{"formula": "Ta₂In₅La₅Sr₄O₂₄(001) surface", "sg": "P1", "xc": "r²SCAN", "surface formation energy [J m⁻²]": 1.1}
{"formula": "AlLi₅Te₄", "sg": "P2₁/m", "xc": "r²SCAN", "volume [Å³/atom]": 25}
{"formula": "SnInCo₂W₄", "sg": "Cmcm", "xc": "r²SCAN", "density [g/cm3]": 13.52, "formation energy ΔEcp relative to the most competing phases [meV/atom]": 110, "atomisation energy per atom [eV per atom]": 5.77, "electronic DOS g(EF) [per eV per atom]": 0.33}
{"formula": "TiAs (titanium arsenide)", "sg": "P6₃/mmc", "case": "(101̄2) surface", "xc": "r²SCAN", "WF [eV]": 3.6}
{"formula": "Ti₄CN₆(100) surface", "sg": "Immm", "xc": "r²SCAN", "surface formation energy [J m⁻²]": 0.8}
{"formula": "Ta2TcB2", "sg": "Cmmm", "xc": "r²SCAN", "density [g/cm3]": 13.51, "formation energy ΔEcp relative to the most competing phases [meV/atom]": -26, "atomisation energy per atom [eV per atom]": 7.67, "electronic DOS g(EF) [per eV per atom]": 0.29}
{"formula": "W₁₈Ta₄SbP", "sg": "P4mm", "xc": "r²SCAN", "density [g/cm3]": 17.70, "formation energy ΔEcp relative to the most competing phases [meV/atom]": 97, "atomisation energy per atom [eV per atom]": 7.60, "electronic DOS g(EF) [per eV per atom]": 0.36}
{"formula": "BeNaN", "sg": "Cmce", "xc": "r2SCANh", "volume [Å³/atom]": 11}
{"formula": "Ca₇BaN₄", "sg": "P2₁/m", "xc": "LDA", "K0 [GPa]": 44}
{"formula": "Zn3AsTe2", "sg": "P-3m1", "case": "(0001) surface", "xc": "r2SCAN+rVV10", "surface formation energy [J m⁻²]": 0.2}
{"formula": "SnZrRh₂", "sg": "I4/mmm", "xc": "r²SCAN", "net magnetic moment μ [μ_B/atom]": 0.0}
{"formula": "AlCoO₃(100) surface", "sg": "Pna2₁", "xc": "r²SCAN", "remark": "with the NH3 split", "adsorption energy E_ads of NH₃ on a surface metal or metalloid cation [eV]": -2.71}
{"formula": "CdBaSe₂", "sg": "Pnma", "xc": "r2SCAN+rVV10", "modulus of rigidity (G) [GPa]": 21, "elastic modulus (E) [GPa]": 53}
{"formula": "LiSn2O3(OH)3", "sg": "Cm", "xc": "the RPA on parting layers (on PBEsol's orbitals, with r2SCAN+rVV10's spacing and relaxation)", "RPA interlayer binding energy [meV/Å²]": 60.3}
{"formula": "ZrTi5N5", "sg": "Cm", "xc": "r²SCAN", "density [g/cm3]": 5.58, "formation energy ΔEcp relative to the most competing phases [meV/atom]": 36, "atomisation energy per atom [eV per atom]": 6.64, "electronic DOS g(EF) [per eV per atom]": 0.45}
{"formula": "Ta₁₈N₂₉", "sg": "Cm", "case": "no spin", "xc": "r²SCAN", "formation energy per atom [eV per atom]": -1.2}